DFT results

* Pb4Cd2SnTe7 [R3m]: r2SCAN meta-GGA heat of formation -0.44 eV per atom
* RuGa2Al6 [P-62m]: r2SCAN+SOC heat of formation -0.21 eV per atom
* PbGe5 [P63mc]: GGA-PBEsol heat of formation 0.16 eV per atom
* Sc3InS [Pm-3m]: MS-PBEl heat of formation -0.90 eV per atom
* YNi4Ge [Cmmm]: MACE-MPA-0 (machine-learned potential) heat of formation -0.50 eV per atom
* LaTiRh2Zn [I-4m2]: r2SCAN+rVV10 heat of formation -0.65 eV per atom
* InAl5N6 [P31m]: r2SCAN meta-GGA heat of formation -1.36 eV per atom
* BaSrCu2P2 [P-3m1]: r2SCAN+D4+SOC heat of formation -0.90 eV per atom
* Ti6SnSb2 [P-62m]: r2SCAN meta-GGA heat of formation -0.43 eV per atom
* Sn2AlTaO6 [R-3]: GGA-PBEsol heat of formation -2.20 eV per atom
* NbReS3Se [P3m1]: HSE06+D3(BJ) heat of formation -0.82 eV per atom
* Mg3Rh2Cu [P4/mmm]: HSE06 hybrid DFT heat of formation -0.49 eV per atom